1. tetragonal ThB4 in No. 127: r²SCAN CIELAB lightness 72, CIE a* 3, b* value 10, CIELAB chroma 10
2. orthorhombic Ga2AuMg in No. 63: r²SCAN CIELAB lightness 83, CIE a* 0.00, b* value -4, CIELAB chroma 4